DFT results

Q: What does HSE06 on r²SCAN geometries give for an In atom (bonded to 6 O at 2.08 to 2.39 Å) in low-density amorphous InGaZnO₄ (4.75 g/cm³) (pristine structure from quench run 2) (remark: such values missed their lab check, which had only other elements; a learned potential made the glass; the sign means little, as η is near 1)?
A: The ¹¹⁵In quadrupolar coupling constant C_Q is 311 MHz.